{"formula": "HfTiGe2Si2", "sg": "C2", "xc": "PBEsol", "volume per atom [Å³/atom]": 15.6}
{"formula": "Ni2GeSi", "sg": "Pmn21, orthorhombic", "case": "(100) face, 6.7 Å film", "xc": "PET-OMat-S (machine-learned potential)", "specific surface energy [J/m^2]": 1.52}